DFT results

hydroxylated anatase-phase TiO2 (001), terminal OH site density 4.7 per nm², reaction OH* + aniline → NHPh* + H2O (surface group's replacement), 1.28 nm² simulation cell
functional: rev-vdW-DF2//r2SCAN+rVV10
remark: not checked against measurements
binding energy before reaction (negative if bound): -0.88 eV
reaction energy from separated reactants to separated products: 0.47 eV
reaction energy from separated reactants to adsorbed products, before desorption: 0.18 eV
desorption energy of the volatile product: 0.29 eV

near-interfacial V_O defect with one S atom added, a-HfO2 on a-In2O3, z = 0.6 Å into amorphous In2O3, with z = 0 at interface 1
functional: HISS
remark: one site in one model; a metastable level in HSE06; includes a wider rearrangement of the stack; the same calculation in HSE06 missed its lab check
ε(+3/+2) − E_VBM, a-In2O3: 1.00 eV
ε(+1/0) − E_VBM, a-In2O3: 1.47 eV

gas-phase reaction Ru(CO)4(SMe2) → Ru(CO)4 + Me2S
functional: PBE0-D3(BJ)
remark: this method missed its lab check
bond dissociation energy at 298 K (as an enthalpy): 115.2 kJ/mol
ΔS(298 K, 1 bar) for the reaction: 171 J/(mol K)

HfN in Fm-3m, Al on Hf's site, rich limits set by the pure elements or spontaneous vacancies, ignoring other compounds
functional: PBEsol on r2SCAN geometries
remark: not checked against measurements
solution energy of Al under Hf-rich conditions, relative to bulk Al: 1.85 eV
solution energy of Al under N-rich conditions, relative to bulk Al: -0.05 eV

gas-phase oxidative addition of H2 to Ru(CH2CHCH2)2 to form RuH2(CH2CHCH2)2
functional: transition-state theory with Eckart tunneling on CCSD(T)//ωB97X-D3(BJ)
remark: the same calculation in ωB97M-V missed its lab check on rates; in ωB97M-V at 300 °C it's limited by collisions, so only an upper bound; overstated, as the saddle lies below the reactants; may be far slower at low pressure; its basis overbinds saddles with such heavy atoms, so the barrier is probably too low
common logarithm of the high-pressure limiting rate coefficient in cm³ molecule⁻¹ s⁻¹ at 100 °C: -8.8
common logarithm of the high-pressure limiting rate coefficient in cm³ molecule⁻¹ s⁻¹ at 200 °C: -8.8
common logarithm of the high-pressure limiting rate coefficient in cm³ molecule⁻¹ s⁻¹ at 300 °C: -8.7
common logarithm of the high-pressure limiting rate coefficient in cm³ molecule⁻¹ s⁻¹ at 400 °C: -8.7

bare, unpassivated (110) RuAl, surface Al atom (bonded to 6 Ru and 4 Al, and to Ru of the adsorbate; 0.3 Å below the adsorbate-free surface's top heavy atom) beside intact adsorbed (benzene)(1,3-cyclohexadiene)ruthenium, surface coverage 1.00 nm⁻²
functional: r2SCAN ΔSCF on r2SCAN+rVV10 geometries
remark: its lab check passed, but had no case like this; partly dissociated, with a bond stretched by over 18%; at best metastable, as a reacted form is lower
Al 2p3/2 chemical shift referenced to the substrate's own Al 2p3/2 line: -0.15 eV
initial-state part of BE(Al 2p3/2) − BE(substrate Al 2p3/2): -0.10 eV
ΔBE_final(Al 2p3/2) vs. substrate peak: -0.05 eV

MoHCp2 adsorbed on Mo(321)
functional: optB88-vdW//rev-vdW-DF2
remark: the same calculation in rev-vdW-DF2 missed its lab check; some starts fell apart, so it may be short-lived
formation energy relative to Mo(s), CH4(g) and H2(g): 7.21 eV

bare, unpassivated (100) MgO, surface Mg atom (bonded to 5 O, and to Br of the adsorbate; 0.1 Å above the adsorbate-free surface's top heavy atom) beside reacted HBr (split into Br (on Mg) and H (on O)), surface coverage 0.71 nm⁻²
functional: PBEsol ΔSCF on r2SCAN+rVV10 geometries
remark: its lab check passed, but had no case like this; other products may be lower
Mg 2p3/2 chemical shift referenced to the substrate's own Mg 2p3/2 line: 0.68 eV

the reaction Mo(CO)4* → Mo(CO)3* + CO* on Si-terminated tetragonal MoSi2(112)
functional: optB88-vdW//rev-vdW-DF2
remark: this method puts whole depositions too far uphill
reaction energy at infinite separation of the adsorbed species: -0.29 eV

gas-phase reaction Al(N(CH3)2)2(CH3O) → AlH(N(CH3)2)(CH3O) + CH3NCH2
functional: PBE0-D3(BJ)
remark: the same calculation in ωB97M-V missed its lab check on main-group barriers; the saddle lies below the separated products
ΔH‡_298 (single step): 170.7 kJ/mol
activation entropy ΔS‡ at 298 K, 1 bar, one step: -1 J/(mol K)

Cl on O's site in amorphous In-Ga-Zn oxide (In:Ga:Zn = 1:2:1), at an O site originally bonded to Ga at 1.84 Å, Ga at 1.93 Å, In at 2.10 Å, Zn at 2.30 Å, Fermi level at the conduction band minimum, against ½Cl2 and ½O2
functional: DD-PBE0
remark: a learned potential made the glass; not checked against measurements; one site in one model; includes a lasting rearrangement of the glass
energy of formation for charge state +1: 2.68 eV

amorphous In-Zn oxide (In:Zn = 1:1), O atom (bonded to 2 In and 2 Zn at 2.02 to 2.20 Å) (the lower in coupling of 2 such), defect-free, quenched sample 1
functional: r²SCAN
remark: such values missed their lab check; a learned potential made the glass
C_Q (e²qQ/h) of ¹⁷O: -3.28 MHz
electric field gradient asymmetry parameter: 0.48

ordered In0.125Al0.875N in Cm, Y_In center, ordered alloy, chemical potentials referenced to the elemental phases
functional: rev-vdW-DF2 with HSE06 band edges
remark: not checked against measurements
formation energy with the Fermi level at midgap: -2.11 eV
ground-state defect charge for E_F − E_V = E_g/2: 0.00 e

reorganized amorphous InGaZnO4 surface with OH termination after HF adsorption to a coverage of 6.9 nm⁻², in-plane supercell area: 1.16 nm2
functional: r2SCAN+rVV10
remark: a rebuilt layer, which a real surface needn't reach; one patch of a glass that a learned potential made
mean Bader charge of added H bonded to 1 O: 0.64 e
mean H-O bond distance for added H coordinated to 1 O: 0.983 Å

SiMe3(OEt) adsorbed on Si(100)-(2×1), with one OH and one H on each dimer, and every OH on the same side of the row, coverage 0.85 per nm², intact
functional: rev-vdW-DF2//r2SCAN+rVV10
remark: not checked against measurements
E_ads (negative for stable adsorption): -0.71 eV

ring opening of adsorbed cyclo[CCCHCHCHCH] to CCHCHCHCHC* on Ir(111)
functional: harmonic transition-state theory on rev-vdW-DF2
remark: this method missed its lab check on barriers
log10 k_f(200 °C) in s⁻¹: 3.3
log10 k_f(300 °C) in s⁻¹: 5.1
log10 k_f(400 °C) in s⁻¹: 6.3
log10 k_b(300 °C) in s⁻¹, backward reaction: 0.7

reaction 5 Al(C2H5)3(g) + 4 Ti(CH3)Cl3(g) → TiAl(s) + 4 Al(C2H5)2(CH3)(g) + 3 TiCl4(g) + 7/2 C2H4(g) + 7/2 C2H6(g)
functional: r2SCAN+rVV10//rev-vdW-DF2
remark: this method missed its lab check, putting depositions too far uphill
ZPE-uncorrected reaction energy (electronic energies only): 0.04 eV
ΔG at 200 °C with each gas at 1 bar: -3.07 eV
ΔG at 300 °C with each gas at 1 bar: -3.69 eV
ΔG at 400 °C with each gas at 1 bar: -4.29 eV

gaseous Al(iPr-amd)(CH3)2, 10 Pa in 100 Pa of N2, iPr-amd: N,N'-diisopropylacetamidinate
functional: unimolecular rate theory on CCSD(T)//PBE0-D3(BJ)
remark: the same calculation in ωB97M-V missed its lab check on main-group rates
log10 of an upper bound on the total one-step unimolecular decomposition rate in s⁻¹ at 100 °C: -22.1
log10 of an upper bound on the total one-step unimolecular decomposition rate in s⁻¹ at 200 °C: -14.5
log10 of an upper bound on the total one-step unimolecular decomposition rate in s⁻¹ at 300 °C: -9.5
log10 of an upper bound on the total one-step unimolecular decomposition rate in s⁻¹ at 400 °C: -5.5
temperature giving an upper bound of 0.01 s⁻¹ on the total first-order rate constant for one-step unimolecular decomposition: 510 °C

RhH(PF3)* → Rh(PF3)* + H* on Al/Rh-terminated RhAl(110)
functional: r2SCAN+rVV10//rev-vdW-DF2
remark: the same calculation in rev-vdW-DF2 missed its lab check
E_TS − E_IS, with the adsorbed reactant as initial state: 0.28 eV

pair of scandium atoms replacing gallium at the 180-degree domain wall on (21-30) in wurtzite GaN, IDB*-type boundary kinked every 2½ cells, advancing by displacement of its kinks, defect in the 0 charge state occupying (0.333, 0.667, 0) and (-0.333, 0.333, -0.5) of the non-polar parent structure's cell, 87 Å² of wall per defect
functional: r2SCAN+rVV10
remark: not checked against measurements
defect binding energy at the domain wall, where positive values favor binding: 0.230 eV
abs(E_domain 1 − E_domain 2) of the defect: 0.000 eV

HF adsorbed on fluorinated α-Al2O3(0001), with 5.1 terminal F and 5.1 bridging F per nm², coverage 0.73 per nm², intact
functional: r2SCAN+rVV10
remark: a bond of the surface opens
surface distortion energy: 0.94 eV
E(adsorbate in adsorbed geometry) − E(relaxed free adsorbate): 0.17 eV
adsorbate-surface interaction energy relative to the deformed fragments: -2.01 eV
nonlocal dispersion contribution to the adsorption energy: -0.11 eV
change in zero-point vibrational energy on adsorption: 0.07 eV
harmonic wavenumber of the highest-frequency adsorbate mode: 2568 cm⁻¹

isolated neutral Ca–Tl diatomic system, lowest-energy electronic solution found, head-on encounter, energy as E_CM
functional: scalar-relativistic Hartree-Fock
remark: not checked against measurements
distance of closest approach at 300 eV: 0.888 Å
distance of closest approach at 1000 eV: 0.643 Å
distance of closest approach at 3000 eV: 0.4525 Å

an isolated pair of neutral Ti and Co atoms, lowest electronic state found, head-on collision, by centre-of-mass energy
functional: scalar-relativistic Hartree-Fock
remark: not checked against measurements
distance of closest approach at 10 eV: 1.514 Å
distance of closest approach at 30 eV: 1.160 Å
distance of closest approach at 100 eV: 0.899 Å
distance of closest approach at 300 eV: 0.694 Å
distance of closest approach at 1000 eV: 0.510 Å
distance of closest approach at 3000 eV: 0.345 Å

SiMe2Cl2 adsorbed on bare Rh(111), molecular adsorption, coverage 1.01 nm⁻²
functional: rev-vdW-DF2
remark: the same calculation in r2SCAN+rVV10 missed its lab check; at best metastable, as a reacted form is lower in r2SCAN+rVV10
E_ads (negative for stable adsorption): -0.66 eV